{"compound": "protolysis transition state (ScCl3 + CH3C(O)OH → Sc(CH3C(O)O)Cl2 + HCl, gas phase)", "system": "S = 0 pathway", "method": "ωB97X-D3(BJ)", "imag. freq. (abs. value) [cm-1]": 298, "Σq_Hirshfeld (atoms of reactant 1) [e]": -0.01}
{"compound": "activated complex of the gas-phase reaction in which Si2Cl6 silylates MoO2Br2 to yield MoO2(SiCl3)Br and SiBrCl3", "system": "S = 0 pathway", "method": "ωB97X-D3(BJ)", "imag. freq. (abs. value) [cm-1]": 116, "Mo···Si separation in the additional bonding contact between the reactants [Å]": 3.10, "Mayer bond index of the additional Mo–Si bond joining the two reactants": 0.22, "Mo···Cl separation in the additional bonding contact between the reactants [Å]": 2.78, "Mayer bond index of the additional Mo–Cl bond joining the two reactants": 0.32, "Σq_Hirshfeld (atoms of reactant 1) [e]": -0.02}
{"compound": "activated complex through which AlH(CH3)2 and GeH4 exchange ligands in the gas phase to form AlH2(CH3) and GeH3CH3", "system": "S = 0 pathway", "method": "ωB97X-D3(BJ)", "imag. freq. (abs. value) [cm-1]": 393, "Al···Ge separation in the additional bonding contact between the reactants [Å]": 2.70, "Mayer bond index of the additional Al–Ge bond joining the two reactants": 0.30, "Σq_Hirshfeld (atoms of reactant 1) [e]": -0.04}
{"compound": "gas-phase RhCl(PF3) + HF → RhHClF(PF3) oxidative addition transition state", "system": "S = 0 pathway", "method": "ωB97X-D3(BJ)", "imag. freq. (abs. value) [cm-1]": 1088, "Σq_Hirshfeld (atoms of reactant 1) [e]": 0.19}
{"compound": "transition state of the gas-phase reaction Hf(N(CH3)2)3Cp + HOSiH2OSiH2OH → Hf(OSiH2OSiH2OH)(N(CH3)2)2Cp + HN(CH3)2", "system": "singlet path; path: direct proton transfer from the second OH; second reactant: a molecular model of a pair of neighbouring silanols; surface modeled: silica", "method": "ωB97X-D3(BJ)", "imag. freq. (abs. value) [cm-1]": 45, "Hf···O separation in the additional bonding contact between the reactants [Å]": 3.01, "Mayer bond index of the additional Hf–O bond joining the two reactants": 0.23, "Σq_Hirshfeld (atoms of reactant 1) [e]": 0.22}
{"compound": "transition state of the gas-phase ligand exchange Cu(iPr-amd) + SiH(CH3)3 → CuH + Si(CH3)3(N(C(CH3)(NCH(CH3)2))(CH(CH3)2))", "system": "singlet path; iPr-amd: N,N'-diisopropylacetamidinate", "method": "ωB97X-D3(BJ)", "imag. freq. (abs. value) [cm-1]": 170, "Cu···Si separation in the additional bonding contact between the reactants [Å]": 2.35, "Mayer bond index of the additional Cu–Si bond joining the two reactants": 0.55, "Σq_Hirshfeld (atoms of reactant 1) [e]": 0.18}
{"compound": "transition state for the gas-phase protolysis reaction SiF(NH2)3 + NH3 → Si(NH2)4 + HF", "system": "S = 0 pathway", "method": "ωB97X-D3(BJ)", "imag. freq. (abs. value) [cm-1]": 337, "Σq_Hirshfeld (atoms of reactant 1) [e]": -0.25}
{"compound": "activated complex of the gas-phase reaction in which SiH2Cl2 silylates Ti(CH3)Cl3 to yield Ti(SiHCl2)(CH3)Cl2 and HCl", "system": "S = 0 pathway", "method": "ωB97X-D3(BJ)", "imag. freq. (abs. value) [cm-1]": 426, "Ti···H separation in the additional bonding contact between the reactants [Å]": 2.00, "Mayer bond index of the additional Ti–H bond joining the two reactants": 0.16, "C···Si separation in the additional bonding contact between the reactants [Å]": 2.57, "Mayer bond index of the additional C–Si bond joining the two reactants": 0.18, "Σq_Hirshfeld (atoms of reactant 1) [e]": -0.01}